{"compound": "tetragonal strontium titanium trioxide", "space_group": "#140", "system": "cadmium replacing titanium (Cd_Ti), charge -1, spin 1/2, about C1 symmetry, nucleus: Sr with 11 O at 2.45 to 2.96 Å, 2.81 Å from the atom with the most spin", "method": "r²SCAN on HSE06 geometries", "remark": "this charge is never the stable one; some of the distortion may be the host's own", "nuclear quadrupole coupling constant of ⁸⁷Sr [MHz]": -33.8, "integrated spin magnetization in the atom's Voronoi volume [electrons]": -0.004}
{"compound": "hafnium zirconate", "space_group": "#7", "system": "tantalum–strontium complex (Ta_Hf–Sr_Hf), polar orthorhombic phase, Hf and Zr in alternate (001) planes, charge -2, spin 1/2, about C1 symmetry, nucleus: Sr with 8 O at 2.26 to 3.08 Å, part of the defect, 3.52 Å from the atom with the most spin", "method": "DD-PBE0 on HSE06 geometries", "remark": "the sign means little, as η is near 1", "nuclear quadrupole coupling constant of ⁸⁷Sr [MHz]": -45.6}